DFT results

crystal; case; method; remark; length of the shortest zirconium–oxygen bond [Å]; largest bond length d(Zr–O) [Å]; Zr(surface)-S(adsorbate) bond distance [Å]
pristine (-111) facet of m-ZrO2; "surface Zr atom (bonded to 6 O, and to S of the adsorbate; 1.3 Å below the adsorbate-free surface's top heavy atom) beside reacted H2S (split into SH (on Zr) and H (on O)), coverage 0.75 per nm²"; r2SCAN+rVV10; other products may be lower; 2.07; 2.28; 2.61